Computed values

When gas-phase Ru(O)H2 fragmenting into RuH2 and atomic oxygen is calculated with PBE0-D3(BJ)//ωB97X-D3(BJ) (remark: not checked against measurements), the energy required to break the bond at T = 0 K is 4.94 eV. When perovskite BaTiO3 with 4 Ti replaced by Sn in a supercell of 8 formula units (one quasi-random cell, stress-free, space group Cc) is calculated with DD-PBE0 on r2SCAN+rVV10 geometries (remark: not checked against measurements), the calculated band-gap energy is 4.53 eV. When TiO2 (rutile) ((111) film at +1% biaxial strain, space group C2/c) is calculated with LDA (remark: not checked against measurements; its symmetry isn't settled), the calculated band-gap energy is 1.84 eV. When vacancy-mediated gallium diffusion in NiSi (Pnma) (on Si's site, paired with a vacancy of Si, axes b < a < c) is calculated with r²SCAN (remark: this method missed its lab check; an upper bound), the extrinsic diffusion activation energy (fixed vacancy concentration) is 1.53 eV. When H-covered diamond(100) at 19.8 H atoms/nm², starting from the clean (2×1) symmetric-dimer surface (1.01 nm² cell) is calculated with r2SCAN+rVV10 (remark: a rebuilt layer, which a real surface needn't reach; from a provisional projection; r2SCAN+rVV10's magnetism here may be an artefact), the ⟨ICOHP⟩ of H–C bonds, added H bound to 1 C is -8.74 eV and the avg. H-C bond order from ICOBI, added H on 1 C is 0.92. We ran CCSD(T)//ωB97X-D3(BJ) on the gas-phase dissociative ionization e⁻ + Ru(C2H4) → Ru + C2H4⁺ + 2 e⁻ (remark: not checked against measurements; an atom's spin-orbit lowering may be too small) and found that its thermochemical onset at 0 K is 11.92 eV. When the gas-phase dissociation Se(NMe2)2⁻ → Se(NMe2) + NMe2⁻ is calculated with ωB97M-V//ωB97X-D3(BJ) (remark: not checked against measurements; the ion is at best metastable), the D(0 K) is 1.24 eV. When dried amorphous SiO2 with strained, exposed Si sites, 1.4 free OH/nm² and adsorbed CO2 (coverage 0.69 per nm², intact) is calculated with r2SCAN+rVV10 (remark: one small patch, and a learned potential made the glass; the surface is metastable, as it has a lower form; at best metastable, as a reacted form is lower in r2SCAN+rVV10), the E_def,surf is 0.02 eV, the adsorbate preparation energy is 0.00 eV, the interaction term of the adsorption energy, with adsorbate and surface in their deformed geometries is -0.40 eV, the Ec^nl contribution to E_ads is -0.22 eV, the ΔZPVE upon adsorption is 0.02 eV and the maximum adsorbate vibrational wavenumber (harmonic approximation) is 2413 cm⁻¹. When an O atom (neighbours Ga at 1.78 Å (which has 4 O), Zn at 1.93 Å (5 O), In at 2.16 Å (5 O); 2.53 Å from the defect) at interstitial H (charge -1; as H on metal; nearest metals Zn at 1.7 Å, In at 1.8 Å, Ga at 3.0 Å, Zn at 3.0 Å and Ga at 3.5 Å) in amorphous InGaZnO4 generated with a cooling rate of 270 K/ps is calculated with LAK on r2SCAN geometries (remark: such values missed their lab check; a learned potential made the glass; usually not the lowest form at this charge), the nuclear quadrupole coupling constant C_Q of ¹⁷O is 5.10 MHz and the ηQ is 0.58. We ran r2SCAN+rVV10 on Ce-doped t-HfO2 (P42/nmc, 6.25% Ce on cation sites) (clamped to the polar phase's (111) plane at +1% biaxial strain, in its own lowest orientation, one quasi-random Hf30Ce2O64 cell) (remark: not checked against measurements; the tetragonal cell is distorted, and is tetragonal only on average; the atoms moved further after the cell was relaxed, which leaves some stress) and found that its mean electronic dielectric constant is 4.87. When Fe on In's site in In3AlAs4 (P-43m) (an ordered alloy) is calculated with r2SCAN+rVV10 with HSE06 band edges (remark: this method missed its lab check on levels), the zero-phonon line for hole capture in charge state -1 is 0.80 eV, the relaxation energy E_rel (hole capture, initial charge -1) is 0.07 eV and the FWHM at room temperature of the luminescence from hole capture by a centre of charge -1 is 0.14 eV. We ran r²SCAN on a Zn atom (bonded to 4 O; 3.07 Å from the defect) at interstitial H (charge -1; as H on metal; nearest metals Zn at 1.6 Å, In at 1.9 Å, In at 2.9 Å, Zn at 3.1 Å and In at 3.5 Å) in a-In-Zn-O (cation ratio In:Zn = 5:1) (remark: such values missed their lab check; a learned potential made the glass; usually not the lowest form at this charge) and found that its electric quadrupole interaction constant C_Q(⁶⁷Zn) is 18.2 MHz and its ηQ is 0.47. When the band of the bend of SiH bonded to two Si and Sn (the lower in wavenumber of 2 such; one mode per cell) at the reacting site after the step SiH4(g) → SiH3* + H* (at the two atoms of one dimer (bare Si and bare Sn)) on adsorbate-free Si(001)-(2x1) (2.4 nm² cell) is calculated with r2SCAN+rVV10 (remark: the product may have lower forms), the harmonic frequency is 573 cm⁻¹ and the harmonic wavenumber with deuterium substituted for hydrogen is 424 cm⁻¹. We ran B2GP-PLYP-D3(BJ)//ωB97X-D3(BJ) on gaseous ZrCl3(OSiH3) (name: trichloro(siloxo)zirconium) (remark: not checked against measurements) and found that its IP_vert is 11.69 eV, its ionization energy (adiabatic) is 10.86 eV, its EA_v is 0.36 eV, its adiabatic electron affinity (EA_a) is 1.16 eV and its first VDE of the corresponding monoanion is 2.04 eV. We ran r2SCAN ΔSCF on r2SCAN+rVV10 geometries on an O atom (bonded to C and Si, and to Mo of the surface) of intact adsorbed SiMe3(OMe) on bare Mo(110) (coverage 0.89 per nm²) (remark: its lab check passed, but had no case like this) and found that its binding energy of the O 1s photoemission line (zero at the Fermi level, calibrated using one measured line) is 533.07 eV. When the reaction ScHCp2* → ScCp2* + H* on Al/Sc-terminated Al3Sc(111) is calculated with r2SCAN+rVV10//rev-vdW-DF2 (remark: this method puts whole depositions too far uphill), the reaction energy with each species adsorbed separately is -0.07 eV. We ran r2SCAN+rVV10 on an unsupported (11-20) nanosheet of 10 cation layers taken from the wurtzite polymorph of AlN (P6_3mc) (at -2% biaxial strain, bare) (remark: not checked against measurements) and found that its effective coordination number (ECN) in cation layer 1 from the surface, top and bottom averaged is 3.0, its effective coordination number (ECN) in cation layer 2 from the surface, top and bottom averaged is 4.0, its effective coordination number (ECN) in cation layer 3 from the surface, top and bottom averaged is 4.0, its effective coordination number (ECN) in cation layer 4 from the surface, top and bottom averaged is 4.0 and its effective coordination number (ECN) in cation layer 5 from the surface, top and bottom averaged is 4.0. We ran PBEsol ΔSCF on r2SCAN+rVV10 geometries on a Cl atom (bonded to Mo) of intact adsorbed MoCl5 on clean W(110) surface (coverage 0.88 per nm²) (remark: its lab check passed, but had no case like this; may be in another magnetic state; at best metastable, as a reacted form is lower; a charge-transfer final state, so the main line may lie higher) and found that its binding energy of the Cl 2p3/2 photoemission line (zero at the Fermi level, calibrated using one measured line) is 197.09 eV. When P2 on Al-terminated θ-CuAl2(001) is calculated with r2SCAN+rVV10//rev-vdW-DF2 (remark: the same calculation in rev-vdW-DF2 missed its lab check; the surface itself rearranges; some starts fell apart, so it may be short-lived), the reaction energy of formation from gaseous PH3 and gaseous H2 is -1.60 eV. We ran HSE06 ΔSCF on r2SCAN geometries on a Ga atom (neighbours O at 1.86, 1.87 and 1.88 Å; H at 1.56 Å; nearest metal In at 3.07 Å; 1.56 Å from the defect) at an O vacancy holding two H (charge 0; as two H on metals; the missing O was bonded to 2 In and 2 Ga; nearest metals Ga at 1.7 Å, Ga at 2.2 Å, In at 2.4 Å, In at 2.4 Å and Zn at 3.6 Å) in amorphous oxide with a metal composition of In:Ga:Zn = 4:2:3 (remark: not checked against measurements; a learned potential made the glass) and found that its Ga 2p binding energy relative to the average for gallium in the defect-free film is 0.10 eV. When gaseous SiCl2BrI⁻ (doublet, anion of: bromodichloroiodosilane) is calculated with ωB97X-D3(BJ), the Si–Cl distance (center to ligand) is 2.103 Å, the Si–Br distance is 2.387 Å, the Si–I distance is 2.698 Å, the θ(Br–Si–Cl) is 99 °, the θ(Br–Si–I) is 150 ° and the Cl–Si–Cl angle is 103 °. We ran LDA on polar orthorhombic (Pca21) ZrO2 with Mn on 6.25% of the cation sites and compensating vacancies on 3.12% of the O sites (stress-free, one quasi-random Zr30Mn2O62 cell, uniform polarization reversal through the tetragonal structure) (remark: the same calculation in r2SCAN+rVV10 missed its lab check; probably an upper bound; real films switch at far lower fields) and found that its Ec,int from the path's maximum slope, forward direction is 7.2 MV/cm and its intrinsic Ec from the steepest slope of the path (backward) is 6.0 MV/cm. When ZrPtGa (P-62m) (r2SCAN structure) is calculated with LAK, the ρ₀λ product along a (constant mean free path approximation) is 489 ×10⁻¹⁶ Ω m², the ρλ along the c axis at constant λ is 9.65 ×10⁻¹⁶ Ω m² and the ρλ (constant λ, from direction-averaged σ) is 27.8 ×10⁻¹⁶ Ω m². We ran HISS on an O-vacancy defect near the Hf0.5Zr0.5O2(100) (orthorhombic)/SiO2 (amorphous) interface (0.3 Å into the orthorhombic Hf0.5Zr0.5O2 from interface 2, at a site bonded to 1 Hf + 1 Si + 1 Zr) (remark: one site in one model; the same calculation in HSE06 missed its lab check) and found that its thermodynamic transition level (0/-1) with respect to the valence band maximum of orthorhombic Hf0.5Zr0.5O2 is 5.80 eV and its thermodynamic transition level (-1/-2) with respect to the valence band maximum of orthorhombic Hf0.5Zr0.5O2 is 6.24 eV.